Calculated properties

Compound & Symmetry & System & Method & Remark & Result \\
\hline
monoclinic hafnium oxide & - & Si–C defect pair (SiHf–CO), O sublattice position coordinated by 4 Hf atoms, mean separation 2.20 Å, total spin magnetization 0 μB (charge state +2), 1 μB (charge state +1), metastable state of the +2 defect & HSE & it has rearranged away from the named sites; one charge is never the lowest (negative U); such values missed their lab check & emission bandwidth at 0 K for electron capture by a center of charge +2 0.55 eV \\
alpha-quartz silica & P3$_{2}$21, No. 154 & Ge–B defect pair (GeSi–BSi), μ$_{tot}$(q = +1) = 2 μB, μ$_{tot}$(q = 0) = 1 μB, q = 0 in a metastable atomic configuration & r²SCAN & one charge would lose its carrier to a band & generalised configuration coordinate offset ΔQ between the +1 and 0 charge states 2.05 amu^½ Å; maximum displacement of any atom between the q = +1 and q = 0 geometries 0.20 Å \\